DFT results

compound & symmetry & case & method & result \\
\hline
hexagonal Ti$_4$C$_3$S & P6$_3$/mmc & - & DFT (r2SCAN) & formation energy -1.19 eV/atom \\
monoclinic Eu$_2$ZnH$_4$Br$_2$ & C2/c & - & r2SCAN+U, with Eu²⁺ and U = 5 eV & bottom of the unoccupied 4f states (r2SCAN+U) 11.1 eV; energy position of the topmost occupied 4f state from r²SCAN+U 0.6 eV \\
rhombohedral AlSiTe$_3$ & R$\bar{3}$ & gap: HSE06, wavelength: 589, thickness: 500 & r2SCAN+rVV10 with independent particles and HSE06's gap & IPA optical dielectric constant 9.92 \\
monoclinic RbCr$_2$O$_4$ & C2/m & - & DFT-PBE & maximum local magnetic moment 2.06 μ_B; saturation magnetic polarisation J$_s$ 0.58 T; abs(P(E$_F$)) 100 %; energy of the lowest non-ferromagnetic order relative to the ferromagnetic state 0.0 meV per magnetic atom \\
KBaSn4 & P-3m1 & - & DFT (r2SCAN) & formation energy -0.46 eV/atom \\
hexagonal PaUW$_2$B$_6$ & P$\bar{6}$m2 & - & DFT-PBE & ρ$_{calc}$ 12.49 g cm⁻³; energy above the convex hull of competing phases 26 meV per atom; cohesive energy 7.26 eV/atom; Fermi-level density of states 0.78 per eV per atom \\
Sc2ZrAs2Se2 & C2/m & - & r2SCAN+rVV10 & cell volume per atom 22.7 Å³ per atom \\
tetragonal AgCuBr$_2$ & I$\bar{4}$2d & - & HSEsol & calculated E$_{gap}$ 1.88 eV \\
trigonal CrMnAs$_2$ & P$\bar{3}$m1 & - & DFT (r2SCAN) & calculated E$_{gap}$ 0.00 eV \\
rhombohedral YBiSe$_3$ & R3m & - & DFT-PBE & formation energy -1.12 eV/atom \\
cubic YMgMn$_4$ & F$\bar{4}$3m & - & DFT (r2SCAN) & formation energy -0.03 eV/atom \\
orthorhombic LiMnVO$_4$ & Cmcm & - & DFT (r2SCAN) & net magnetic moment μ 0.00 μB per atom \\